Calculated properties

| Formula | Space group | System | Method | Remark | Result |
|---|---|---|---|---|---|
| Si | C2/m | - | DFT (PBE) | - | shortest distance between non-H atoms 2.327 angstrom |
| tetragonal Ba2CoNiO5 | P4/mmm | - | SevenNet-0 (machine-learned potential) | - | modulus of rigidity (Hill average) 37.80 GPa; polycrystalline Young's modulus (Hill) 100.8 GPa; elastic constant C11 162.4 GPa; elastic constant C12 41.06 GPa; elastic constant C13 88.98 GPa; elastic constant C33 162.8 GPa |
| Y2BiSb | P4/mmm | - | DFT (PBE) | - | ρ 6.861 g/cm^3; mean NN distance 3.134 angstrom; mean nearest-neighbour (NN) distance of bismuth for a coordination number of 6 3.134 angstrom; mean nearest-neighbour (NN) distance of antimony for a coordination number of 6 3.134 angstrom |
| rhombohedral Ga2SeS | R3m | ultrathin sheet, 1 layer | SevenNet-0+D3(BJ) (machine-learned potential) | - | cleavage energy 0.30 J/m^2 |
| Sc2SeTeS | - | ultrathin sheet | DFT (PBEsol) | - | mean NN distance 2.622 angstrom; thickness between the outermost atoms 6.738 angstrom; a-axis length 3.853 angstrom; b-axis length 6.690 angstrom; mean nearest-neighbour (NN) distance of tellurium for a coordination number of 3 2.846 angstrom; mean nearest-neighbour (NN) distance of sulfur for a coordination number of 3 2.631 angstrom |
| gray tin (Sn) | - | (110) surface plane, 14.1 Å film, hydrogen-capped | DFT-LDA | doubtful: it includes the strain energy of another functional's geometry | excess energy per unit surface area vs. the bulk and free H2 molecules 0.416 J/m^2 |
| cubic AgPb | Pm-3m | - | DFT (PBE) | - | density of states within about 0.4 eV of the Fermi energy 0.352 states/eV per atom; ΔE_mix vs. Im-3m Pb and Im-3m Ag 59.78 meV/atom |
| triclinic KNaLi6Pb2O8 | P1 | neutral lead vacancy defect (site 1 of 2), 36-atom cell | PBEsol+D3 | - | total spin magnetic moment of the cell 4 Bohr magnetons; maximum spin magnetic moment on a single atom 0.483 Bohr magnetons |
| rhombohedral HfZrC2 | R-3m | (10-10) surface plane, 3.8 Å film | DFT (PBEsol) | - | EA 3.25 eV |
| NiAuSn8 | C222 | (010) surface, 5.8 Å film | r2SCAN meta-GGA | - | surface energy σ 0.30 J/m^2 |
| PbCdS2 | P4/mmm | - | DFT-LDA | - | cell volume per atom 22.0 Å3/atom |
| CuAu3 | Pm-3m | (111) surface, 9.2 Å film | PBE+D3 | doubtful: it includes the strain energy of another functional's geometry | surface energy σ 1.62 J/m^2 |
| C | - | oxygen at a substitutional site in a sheet, 1 in 32 | HSE03 | - | theoretical widest band gap in the vicinity of the Fermi level 0.729 eV; theoretical electronic gap between occupied and empty levels 0.714 eV |
| orthorhombic Sr2PdAu3Ge4 | C222 | - | vdW-DF-cx | doubtful: it includes the strain energy of another functional's geometry | E_f -0.59 eV/atom |
| monoclinic HfZrTi6N8 | P2/m | - | r2SCAN+rVV10 | doubtful: it includes the strain energy of another functional's geometry | mixing energy relative to ZrTi3N4 and HfTi3N4 in the R-3m structure 0.817 meV/atom |
| fcc NiH | - | (001) surface plane, 11.0 Å film | DFT (PBEsol) | - | theoretical band gap 0.00 eV |